Simulation summary

compound	space group	case	theory	result
NbPt$_2$	Immm, #71	biaxially strained by +1.6% in the (001) plane	PET-MAD-S 1.6 (machine-learned potential)	E$_{strain}$ 9.078 meV/atom; average in-plane stress (tensile positive) 5.550 GPa
Ga4Se3S5	P1	+1.2% biaxial strain in the (001) plane	r2SCAN	E$_{strain}$ 1.115 meV/atom; average in-plane stress (tensile positive) 0.605 GPa
Mg$_4$ZnO$_5$	Immm, #71	(010) in-plane biaxial strain of -3%, no out-of-plane cell relaxation	PET-OMat-S (machine-learned potential)	E$_{strain}$ 22.22 meV/atom; average in-plane stress (tensile positive) -13.19 GPa
NbTaMo$_4$	Cmmm, #65	applied [100]–[001] shear of +3%	PET-OMat-S (machine-learned potential)	E$_{strain}$ 5.586 meV/atom; shear stress τ 3.619 GPa
NaScPb$_2$O$_6$	R3, #146	biaxially strained by -0.5% in the (10$\bar{1}$0) plane	r2SCAN	E$_{strain}$ 0.383 meV/atom; average in-plane stress (tensile positive) -0.929 GPa
AgPbSeF	P4/nmm, #129	biaxially strained by -0.5% in the (001) plane	PBEsol	E$_{strain}$ 0.255 meV/atom; average in-plane stress (tensile positive) -0.421 GPa
AgCuHgSnS$_4$	I$\bar{4}$, #82	biaxially strained by +1.5% in the (100) plane	vdW-DF2	E$_{strain}$ 1.379 meV/atom; average in-plane stress (tensile positive) 0.604 GPa
LaFClI	R3m, #160	biaxially strained by -0.75% in the (0001) plane	r2SCAN+D3(BJ)	E$_{strain}$ 1.273 meV/atom; average in-plane stress (tensile positive) -0.990 GPa